Simulation summary

Crystal; Space group; measured; Functional; Remark; Result
Sn4SbSe7; Cm; -; r²SCAN+rVV10; -; "mean Bader basin volume (Sn) 21.9 Å³; mean Bader basin volume (Sb) 22.3 Å³; mean Bader basin volume (Se) 30.5 Å³"
monoclinic CuGa(SO4)2; C2/m; -; r²SCAN shifted to the HSE06 gap; -; "refractive index at 589 nm (along b) 1.66; refractive index at 589 nm (at 23° from a) 1.66; refractive index at 589 nm (at 32° from c) 1.68"
orthorhombic Ti6Pd5Al; Immm; -; DFT-r2SCAN; -; "elastic constant (C11) 184 GPa; elastic constant (C12) 128 GPa; elastic constant (C13) 141 GPa; elastic constant (C22) 214 GPa; elastic constant (C23) 140 GPa; elastic constant (C33) 173 GPa"
rhombohedral NaNpI6; R-3; -; r²SCAN+U; -; volume 43.5 Å³ per atom
rhombohedral Ca3Ag2Ga7; R-3m; -; DFT-r2SCAN; -; energy of formation -0.40 eV per atom
triclinic SrGa; P-1; -; DFT-r2SCAN; -; "elastic constant (C24) -2.1 GPa; elastic constant (C25) -0.2 GPa; elastic constant (C26) 2.7 GPa; elastic constant (C34) -3.9 GPa; elastic constant (C35) 1.7 GPa; elastic constant (C36) 1.1 GPa"
La6Sb3As2Se; C2/m; -; r²SCAN+rVV10; -; "electrons per atom (filled shells, La 5d) 2.0; electrons per atom (filled shells, La 4f) 0.2; band centre from the Fermi level (filled shells, La 4f) -1.84 eV; electrons per atom (filled shells, Sb 5s) 1.5; band centre from the Fermi level (filled shells, Sb 5s) -8.90 eV; electrons per atom (filled shells, Sb 5p) 3.7"
PuBrCl2; Cc; -; r²SCAN+U; -; "nearest neighbours (Pu–Cl) 2.72 Å; nearest neighbours (Pu–Br) 2.89 Å"
orthorhombic Sc3CuN; Imma; -; DFT-r2SCAN; -; states at the Fermi level 0.70 per eV per atom
orthorhombic sodium niobium oxide (NaNbO3); Pmn21; NaNbO3 (perovskite, Pbcm): band gap 3.3 eV; DFT-HSE06; -; computed band gap 3.77 eV
tetragonal Tl2HgGeTe4; I-42m; -; r²SCAN+rVV10; -; "gap slope with pressure -207 meV/GPa; computed gap slope with log volume 5.62 eV; computed least direct gap slope with log volume 4.59 eV; hydrostatic bulk modulus 27.2 GPa"
hexagonal Zr10Bi3Sb3; P-62m; -; DFT-r2SCAN; -; "electrons per atom (filled shells, Sb 5s) 1.5; band centre from the Fermi level (filled shells, Sb 5s) -10.45 eV; electrons per atom (filled shells, Sb 5p) 3.6; band centre from the Fermi level (filled shells, Sb 5p) -3.90 eV"
rhombohedral ScInF6; R-3; -; r²SCAN shifted to the HSE06 gap; -; "refractive index at 589 nm (across c) 1.45; refractive index at 589 nm (along c) 1.46"
rhombohedral KLi2Cu3As2; R-3m; -; DFT-r2SCAN; -; "nearest neighbours (Cu–As) 2.36 Å; nearest neighbours (Li–As) 2.89 Å; nearest neighbours (K–As) 3.41 Å"
cubic EuGeF6; Fm-3m; -; DFT-r2SCAN; -; mean electron mass 0.55 electron masses
tetragonal Sc4Ir3Ag; P4/mmm; -; DFT-r2SCAN; -; volume 17.4 Å³ per atom
orthorhombic Zr4Ni3Ir; Pmm2; -; DFT-r2SCAN; -; "electrons per atom (filled shells, Zr 4d) 3.1; band centre from the Fermi level (filled shells, Zr 4d) -2.32 eV; electrons per atom (filled shells, Ni 3d) 8.8; band centre from the Fermi level (filled shells, Ni 3d) -2.22 eV; electrons per atom (filled shells, Ir 5d) 8.0; band centre from the Fermi level (filled shells, Ir 5d) -3.29 eV"
Sr2Pb2CuFeO6; Pnc2; -; r²SCAN+U shifted to the HSE06 gap; -; "computed onset above band gap 0.43 eV; onset of direct absorption at 10 per μm 3.25 eV; direct absorption at 589 nm 0.00 per μm; efficiency of an ideal solar cell 0.5 μm thick by direct absorption 6.2 %"
RbTlRuBr6; P312; -; r²SCAN+rVV10; -; "field gradient Vzz (Rb) -2.72 ×10²¹ V/m²; field gradient's asymmetry (Rb) 0.00; quadrupole coupling size (Rb) 8.79 MHz; highest NQR line (Rb) 4.40 MHz; field gradient Vzz (Tl) 9.52 ×10²¹ V/m²; field gradient's asymmetry (Tl) 0.00"
tetragonal SrMg2AuZn; I4mm; -; DFT-r2SCAN; -; "interband ε2 (0.5 eV) 63; interband ε2 (0.75 eV) 45; interband ε2 (1 eV) 24; interband ε2 (1.25 eV) 17; interband ε2 (1.5 eV) 16; interband ε2 (2 eV) 9.9"
tetragonal Ba2NdCu2NbO8; P4/mmm; -; r²SCAN+U; 4f levels left out; computed band gap 1.17 eV
rhombohedral NaBiTeS; R3m; -; r²SCAN+rVV10 shifted to the HSE06 gap; -; "refractive index at 589 nm (across c) 4.43; refractive index at 589 nm (along c) 3.59"
CrMnB2; Amm2; -; DFT-r2SCAN; -; "log moment slope with log volume 1.61; hydrostatic bulk modulus 258 GPa"
BaMgPdAl; R3m; -; DFT-r2SCAN; -; "daylight through a 10 nm film 61 %; width of hyperbolic range 0.00 eV; mean interband ε2 from 800 to 2500 nm 24"
orthorhombic MgMn4P2; Cmmm; -; DFT-r2SCAN; -; volume 14.9 Å³ per atom
K6Ti2OS6; P21/c; -; r²SCAN+rVV10 shifted to the HSE06 gap; -; "refractive index at long wavelengths 1.93; electronic permittivity 3.73; refractive index at 589 nm 2.02; birefringence at long wavelengths 0.067; birefringence at 589 nm 0.085; Abbe number 13"
monoclinic C10H18Cl2N2O4Zn; C2/c; -; DFT-HSE06; -; "computed least direct gap 6.86 eV; computed band gap with spin-orbit coupling 6.74 eV"
orthorhombic Fe5Pd6Pt; Immm; -; DFT-r2SCAN; -; "mean Bader basin volume (Fe) 10.9 Å³; mean Bader basin volume (Pd) 15.9 Å³; mean Bader basin volume (Pt) 17.9 Å³"
HfV4S8; P63/mmc; -; DFT-r2SCAN; -; mean electron mass 3.50 electron masses
trigonal CsSrUBr6; P-31c; -; r²SCAN+U; -; mean electron mass 16.00 electron masses
Sc7Te; Cmcm; -; DFT-r2SCAN; -; "shear modulus 37.9 GPa; Young's modulus 94.4 GPa; Poisson ratio 0.24; density 3.76 g/cm³; hydrostatic bulk modulus 61.3 GPa; universal anisotropy index 0.20"
tetragonal Y2Pt4Zn3Ga; P-4m2; -; DFT-r2SCAN; -; "field gradient Vzz (Y) 3.76 ×10²¹ V/m²; field gradient's asymmetry (Y) 0.03; field gradient Vzz (Ga) -2.53 ×10²¹ V/m²; field gradient's asymmetry (Ga) 0.00; quadrupole coupling size (Ga) 10.5 MHz; highest NQR line (Ga) 5.23 MHz"